At the r²SCAN+U level, Mn7(PO4)6 (P-1) shows an elastic modulus c45 of -3.0 GPa, an elastic modulus c46 of 10.7 GPa and an elastic modulus c56 of -2.3 GPa. According to r²SCAN+rVV10, triclinic C16H22Cl2N2O6PdS2 (No. 2) has a hole effective mass at 9° from the b axis of 12 mₑ and a hole effective mass at 10° from the normal to the bc plane of 35 mₑ. According to r²SCAN shifted to the HSE06 gap, hexagonal BaCaReN3 (No. 194) has a photon energy hν at the 1 per micron onset of direct absorption of 3.69 eV, a theoretical absorption onset relative to the band gap of 0.37 eV, a photon energy hν at the 10 per micron onset of direct absorption of 4.14 eV, a direct optical absorption coefficient α at λ = 589 nm of 0.00 per μm and an ideal solar cell efficiency for a 0.5 μm thick absorber with direct absorption only of 0.6 %. At the r²SCAN level, hexagonal LaNiPdAl (No. 186) shows an avg. Bader charge (La) of 1.48 e, an avg. Bader charge (Ni) of -1.16 e, an avg. Bader charge (Pd) of -1.65 e and an avg. Bader charge (Al) of 1.33 e. According to r²SCAN, orthorhombic RhAuZn4 (No. 71) has a V_zz at the Rh nucleus of -2.22 ×10²¹ V/m², an EFG asymmetry (Rh) of 0.80, a V_zz at the Zn nucleus of 4.29 ×10²¹ V/m², an EFG asymmetry (Zn) of 0.09, a Zn quadrupolar coupling magnitude of 12.6 MHz and a highest NQR transition frequency for Zn of 3.79 MHz. According to r²SCAN, SrAu2Al5 (Immm) has an Im ε_inter at ħω = 3 eV of 19 and an Im ε_inter at ħω = 5 eV of 4.0. According to HSE06, rhombohedral Na2LiAcBr6 (No. 146) has a theoretical electronic band gap of 5.8 eV. At the r²SCAN level, tetragonal YCoAl5 (No. 123) shows a bare intraband plasma frequency ħω_p of 4.48 eV, an unscreened plasma energy (minimum over polarisation directions) of 2.91 eV, a lowest bulk plasmon energy of 15.79 eV, a solar absorptance of an opaque sample of 46 %, a VLT (10 nm film) of 23 % and a hyperbolic spectral bandwidth Δ(ħω) of 0.00 eV. According to r²SCAN, monoclinic Ba4PtRe2O12 (No. 12) has an occupation n_2p per O atom of 5.0 and a band center ε_2p − E_VBM of occupied O states of -3.65 eV. According to r²SCAN+rVV10, Rb3CeNp3S8 (R-3m) has a size of the spin moment per cerium atom with spin-orbit interaction included of 0.80 Bohr magnetons, a size of the spin moment per neptunium atom with spin-orbit interaction included of 3.32 Bohr magnetons and a total spin magnetization with SOC of 11.61 μB per formula unit. According to r²SCAN, hexagonal strontium hydroxide chloride (No. 186) has a density-of-states mass of conduction electrons of 0.42 mₑ, an effective density of states in the conduction band at room temperature of 6.9e+18 per cm³, an energy separation between the two lowest conduction bands of 0.92 eV, a valence-band hole effective mass of 10 mₑ, a DOS effective mass m*_DOS (holes) of 35 mₑ and a N_v at room temperature of 5.2e+21 per cm³. According to r²SCAN, K2CdF4 (Pbam) has a V_zz at the K nucleus of -1.95 ×10²¹ V/m², an EFG asymmetry (K) of 0.47, a K quadrupolar coupling magnitude of 2.84 MHz, a highest NQR transition frequency for K of 1.47 MHz, a V_zz at the Cd nucleus of 8.44 ×10²¹ V/m² and an EFG asymmetry (Cd) of 0.79. According to r²SCAN, orthorhombic Sr4CuGa3 (No. 25) has a V_zz at the Cu nucleus of -4.30 ×10²¹ V/m², an EFG asymmetry (Cu) of 0.08, a Cu quadrupolar coupling magnitude of 22.9 MHz and a highest NQR transition frequency for Cu of 11.5 MHz. At the GW (G0W0 from r²SCAN) level, tetragonal AgMg2AlTe4 (No. 121) shows a theoretical electronic band gap of 3.2 eV. According to r²SCAN+rVV10, cubic Rb2CeNpS6 (No. 225) has a distance between the nearest neptunium and sulfur atoms of 2.52 Å, a distance between the nearest cerium and sulfur atoms of 2.68 Å and a distance between the nearest rubidium and sulfur atoms of 3.68 Å. At the r²SCAN+rVV10 level, triclinic NaHg2InBr4 (No. 1) shows a density-of-states mass of conduction electrons of 1.3 mₑ, an effective density of states in the conduction band at room temperature of 3.9e+19 per cm³, an energy separation between the two lowest conduction bands of 0.79 eV, a valence-band hole effective mass of 1.1 mₑ, a DOS effective mass m*_DOS (holes) of 2.5 mₑ and a N_v at room temperature of 1e+20 per cm³.